Calculated properties

UFe4Si4 (I4/m), +1.2% biaxial strain in the (001) plane by r²SCAN (remark: not the ground state) => magnetization M 1.16 μ_B/atom
Ni9AlSn2 (P4/mmm), on the lattice of Pt9AlSn2 by N12 => magnetization M 0.07 μ_B/atom
CsUZrTe5 (Pmma) by PBEsol+SOC (remark: doubtful) => magnetization M 0.17 μ_B/atom
ordered Hf0.5Ti0.5TaO4 (P2/m), at 7.5 GPa by TASK => magnetization M 0.17 μ_B/atom
Mn2CuPdNi2 (P4/mmm), at 4 GPa by HSE => magnetization M 1.66 μ_B/atom
VO2 (I41/a), on the lattice of NbO2 by r²SCAN => magnetization M 0.33 μ_B/atom
AgLiMnAsTe4 (I-4) by LAK => magnetization M 0.50 μ_B/atom
CrNiSn (F-43m) by WC (remark: not the ground state) => magnetization M 0.72 μ_B/atom
ScBi3Ru2O9 (C2/m) by r²SCAN => magnetization M 0.15 μ_B/atom
RuRh4Ni (Amm2) by r²SCAN => magnetization M 0.24 μ_B/atom
Cr5Rh (P4/mmm) by optB86b-vdW (remark: doubtful) => magnetization M 0.45 μ_B/atom
Ni5Ag3 (Fmmm), -3.6% uniaxial strain along [100], other dimensions held by r²SCAN => magnetization M 0.36 μ_B/atom
Ti2CrIr2CuGa2 (P-4m2), +1.5% uniaxial strain along [100] by MS-PBEl => magnetization M 0.20 μ_B/atom
FePt6Hg (P4/mmm), on the lattice of FePt6Zn by rSCAN => magnetization M 0.58 μ_B/atom
CrIr3 (P63/mmc), +2.25% uniaxial strain along [0001], other dimensions held by DFT-LDA => magnetization M 0.00 μ_B/atom
CrHfPt6 (P4/mmm) by DFT-LDA => magnetization M 0.34 μ_B/atom